Simulation summary

Compound & Space group & Method & Electron effective mass [m0] \\
\hline
ScBiO$_3$ & Cc, no. 9 & PBEsol & 0.51 \\